DFT results

r²SCAN+rVV10 gives a vacuum-separated HfO$_{2}$ (100) slab containing 6 cation planes and constructed from the antipolar orthorhombic structure (space group Pbca) (hkl for a 10.0 × 5.2 × 5.0 Å cell, ε$_{biax}$ = +3%, bare) (remark: this method missed its lab check; it may have no barrier to the lower form; only metastable) a change from the bulk in the spacing between cation layers 1 and 2 (counted from the surface, mean of both faces) of -2.4 %, a change from the bulk in the spacing between cation layers 2 and 3 (counted from the surface, mean of both faces) of 0.1 % and a change from the bulk in the spacing between cation layers 3 and 4 (counted from the surface, mean of both faces) of -0.3 %.